Computed values

RPBE//rev-vdW-DF2 gives the elementary step AlCl* → Al* + Cl* on the mixed Al/Rh-terminated RhAl(110) surface bearing 8.9 pre-adsorbed O per nm² (1.01 nm² cell) (remark: the surface itself rearranges; the layer rearranges into a higher form than its reference, and a lower one may exist; the saddle has no imaginary mode on a rigid slab; may include a further rebuilding of the surface) an E_TS − E_IS, with the adsorbed reactant as initial state of 1.74 eV.